Simulation summary

| compound | space group | system | experiment | theory | remark | result |
|---|---|---|---|---|---|---|
| AlGaInP₃ | Imm2 | - | - | DFT (PBE) | - | lattice parameter along the a axis 3.988 angstrom; length of lattice vector b 3.995 angstrom; lattice constant c 17.01 angstrom |
| Y3Lu2AlO9 | P31m | - | - | r2SCAN meta-GGA | - | calculated band gap 4.98 eV |
| AlScSb₂ | R3m | - | - | DFT (PBE) | doubtful | mean clamped-ion dielectric constant 11.37; zero-frequency electronic refractive index (directional average) 3.371 |
| B2 FeCo (110) surface | - | 6.0 Å film | - | DFT (PBE) | - | D(E) averaged from about 0.2 eV below to about 0.2 eV above E_F 0.754 states/eV per atom; degree of spin polarisation around E_F -60.09 %; largest local magnetic moment (spin contribution) 2.894 Bohr magnetons |
| 2H-SiC (10-10) surface | - | 8.0 Å film, hydrogen-capped | bulk SiC (2H, P63mc): band gap = 3.3 eV | DFT (PBE) | - | calculated band gap 2.97 eV |
| InGa4As5 | I-4 | - | - | DFT (PBEsol) | - | elastic stiffness coefficient c33 103.1 GPa; elastic stiffness coefficient c44 48.87 GPa; isotropic Poisson ratio (VRH) 0.263; Vickers hardness (empirical model) 5.752 GPa; longitudinal acoustic velocity (polycrystalline average) 4.715 km s⁻¹; shear sound speed (polycrystalline) 2.674 km s⁻¹ |
| Ag₂Sc (110) surface | I4/mmm | 7.6 Å film | - | r2SCAN meta-GGA | - | work function φ 4.04 eV |
| CdSiN₂ | R3m | neutral Siᵢ center, 28-atom cell | - | DFT (PBE) | - | maximum atomic displacement in the host lattice 0.937 angstrom |
| delta′-NbN | P63/mmc | (10-10) surface, 7.6 Å film | - | MACE-MPA-0 (machine-learned potential) | - | surface formation energy 1.74 J/m² |
| GaNi₂Sb | Pmn2₁ | - | - | PET-OMat-S (machine-learned potential) | - | lowest zone-center optical phonon frequency (negative if imaginary) 80.83 cm-1 |
| δ′-Ti₂N | - | Cl_N center, 1 in 10 | - | DFT (PBEsol) | - | substitutional energy 4.19 eV |
| ordered Ga₀.₅Al₀.₅P₀.₈₇₅As₀.₁₂₅ | P3m1 | Ge_P center (site 3 of 7), 14.3% Ge | - | DFT-LDA | doubtful | net magnetic moment of the simulation cell (spin only) 0.305 Bohr magnetons; largest local magnetic moment (spin contribution) 0.163 Bohr magnetons |